Simulation summary

Task: estimate the r²SCAN-D4//PBE0-D3(BJ) result for the gas-phase reaction SeH(OEt) → SeH2 + MeCHO (remark: not checked against measurements).
Answer: reaction enthalpy at 298 K -40.2 kJ/mol

Task: estimate the PBE0-D3(BJ)//ωB97X-D3(BJ) result for the gas-phase reaction Si(CH3)2(N(CH3)2)2 + HOSiH2OSiH2OH → Si(CH3)2(N(CH3)2)(OSiH2OSiH2OH) + HN(CH3)2 (second reactant: a molecular model of a pair of neighbouring silanols; surface modeled: silica) (remark: not checked against measurements).
Answer: reaction enthalpy at 298 K -94.6 kJ/mol

Task: estimate the rev-vdW-DF2//PBE0-D3(BJ) result for the gas-phase reaction Co(iPr-amd)2 → Co(iPr-amd)(CH3) + CH3CH(CH3)NCNCH(CH3)CH3 (iPr-amd: N,N'-diisopropylacetamidinate) (remark: not checked against measurements).
Answer: reaction enthalpy at 298 K 220.2 kJ/mol

Q: What does ωB97M(2)//PBE0-D3(BJ) give for the gas-phase reaction Ru(EtCp)Et(CO)2 + NH3 → Ru(EtCp)(NH2)(CO)2 + C2H6 (remark: not checked against measurements)?
A: The reaction enthalpy at 298 K is 16.8 kJ/mol.